Computed values

With TASK on r²SCAN geometries, we obtain for InAlP2 (P-4m2) with a substitutional Mg concentration of 3.4×10²⁰/cm³ (3.12% of Al lattice sites) (ordered alloy, periodic dopants in charge state q = 0, undoped lattice parameters from r2SCAN, w/o SOC) (remark: not checked against measurements) an Ω_cell × rms hole–dopant matrix element Mkk′ for k and k′ 0.48 Å⁻¹ apart at 0.17 eV from the band edge of 110 eV Å³. With r2SCAN meta-GGA, we obtain for diamond-cubic Ge (Fd-3m) with 3.12% of its atoms replaced by Cd (1.4×10²¹ cm⁻³) (periodically repeated neutral dopants, lattice constants fixed at the undoped r2SCAN values, no SOC, L-point conduction band edge) (remark: not checked against measurements) an Ω_cell × rms hole–dopant matrix element Mkk′ for k and k′ 0.78 Å⁻¹ apart at 0.40 eV from the band edge of 200 eV Å³. Calculations on InP (F-43m) with Ca on 6.25% of the In sites (1.2×10²¹ cm⁻³) (periodic array of neutral dopants, at the undoped r2SCAN+rVV10 lattice, no spin-orbit coupling) with HSE06 on r²SCAN geometries (remark: not checked against measurements) yield an Ω_cell × rms hole–dopant matrix element Mkk′ for k and k′ 0.76 Å⁻¹ apart at 0.25 eV from the band edge of 34 eV Å³. With r2SCAN meta-GGA, we obtain for CdTe (F-43m) with N on 3.12% of the Te sites (4.5×10²⁰ cm⁻³) (periodic array of neutral dopants, at the undoped r2SCAN+rVV10 lattice, no spin-orbit coupling) (remark: not checked against measurements) an Ω_cell × rms hole–dopant matrix element Mkk′ for k and k′ 0.48 Å⁻¹ apart at 0.18 eV from the band edge of 56 eV Å³.